Calculated properties

Compound	Space group	Case	Theory	Remark	Highest zone-center phonon [cm-1]
MoPt2-type VPt2	Immm	-1.5% biaxial strain in the (010) plane	DFT (PBEsol)	without LO-TO splitting	235